DFT results

Q: What does DD-r²SCAN give for As on N's site next to a vacancy of N in wurtzite GaN (P63mc) (net spin 1 μB at charge 0 and 0 μB at charge -1)?
A: The (-/0) level relative to the valence band maximum is 3.07 eV and the (-/0) level's depth below the conduction band minimum is 0.62 eV.

Q: What does HISS give for a defect pair of an interstitial H atom and Ti incorporated on the Si sublattice (H_i–Ti_Si) in 4H-SiC (k configuration on the Si sublattice, M(q = +1) = 0 μ_B, M(q = 0) = 1 μ_B) (remark: one charge is never the lowest (negative U); such values missed their lab check)?
A: The Eem for electron capture at q = +1 (vertical, if radiative) is 0.79 eV, the vertical optical transition energy for electron ionization at q = 0 is 2.21 eV, the vertical emission energy for recombination of a valence band hole with the defect in charge state 0 is 1.47 eV and the optical ionization energy (vertical) for hole detrapping from charge +1 is 2.89 eV.

Task: estimate the DFT (r2SCAN) result for an O atom (bonded to 3 In; 3.27 Å from the defect) at interstitial H (charge +1; as a hydroxyl; nearest metals In at 2.4 Å, In at 2.6 Å, Zn at 2.8 Å, In at 2.8 Å and In at 2.8 Å) in indium zinc oxide (amorphous, 5 In per 1 Zn) (remark: such values missed their lab check; a learned potential made the glass).
Answer: C_Q (e²qQ/h) of ¹⁷O 4.13 MHz and EFG tensor asymmetry 0.59

Task: estimate the HSE06 on r²SCAN geometries result for an O atom (bonded to 1 In and 2 Zn; 3.81 Å from the defect) at an O vacancy (charge +2; the missing O was bonded to 2 In and 2 Zn; nearest metals In at 2.2 Å, Zn at 2.2 Å, In at 2.3 Å, Zn at 2.8 Å and Zn at 3.4 Å) in indium zinc oxide (amorphous, 1 In per 2 Zn) (remark: such values missed their lab check; a learned potential made the glass).
Answer: C_Q (e²qQ/h) of ¹⁷O 4.62 MHz

Q: What does r²SCAN+rVV10 give for the reaction O-AlEt2* + O3 → O-AlEt(CH2CH2-OOOH)* (oxidant's insertion; following O-H* + AlEt3 → O-AlEt2* + C2H6; the grafted Al is bonded to one O and one OH of the surface) on hydroxylated alpha-Al2O3 (0001) surface with 15.3 bridging OH groups per square nanometre (1.37 nm² surface cell) (remark: not checked against measurements)?
A: The reaction energy relative to the separated reactants is -2.31 eV and the E_rxn at the most stable site found (product vs. separated reactants) is -2.80 eV.

Q: What does rev-vdW-DF2 give for the band of the antisymmetric Ge-Si stretch of SiH bonded to two Ge and Si (mixed with the motion of the slab's own bonds; one mode per cell) at the reacting site after the step SiH2* → SiH* + H* (bridging neighbouring atoms of two dimers in one row (Ge and Ge)) on 2×1 Si(001) surface (clean except at the reaction site) (cell area 2.4 nm²) (remark: not checked against measurements; the product may have lower forms)?
A: The IR intensity per cell from the dynamic dipole normal to the surface is 0.1 km/mol.

Q: What does DFT (r2SCAN) give for diffusion of the Si self-interstitial along the coincidence interface of tetragonal MoSi2(110) with N-terminated TiN(111) (matched at 4:9 surface cells, rotated by 0.1°, TiN strained by 0.9% and 0.6%) (remark: this method missed its lab check; an idealized interface)?
A: The migration barrier in the easiest direction minus the bulk's, plus the segregation energy is -4.86 eV.

Q: What does DFT (r2SCAN) give for Li incorporated on the Ti sublattice (Li_Ti) in rhombohedral TiBaO3?
A: The number of unpaired electrons per defect of charge 0 is 1, the number of unpaired electrons per defect of charge -1 is 0.0 and the number of unpaired electrons per defect of charge -3 is 0.0.